α-cristobalite SiO₂(101) surface with 4.9 single silanol groups/nm², reaction O-Sn(NMe2)3* + N2H4 → O-Sn(NMe2)2(NHNH2)* + HNMe2 (co-reactant's ligand exchange; following O-H* + Sn(NMe2)4 → O-Sn(NMe2)3* + HNMe2; the grafted Sn is bonded to one O of the surface), simulation box cross-sectional area: 1.63 nm2
functional: HSE06-D3(BJ)//r²SCAN+rVV10 with a ωB97M-V cluster correction
remark: not checked against measurements
adsorption energy before reaction (negative if bound): -0.78 eV
reaction energy (from the separated reactants to the separated products): -0.07 eV
reaction energy (from the separated reactants to the adsorbed products, before desorption): -0.68 eV
desorption energy of the gaseous product: 0.61 eV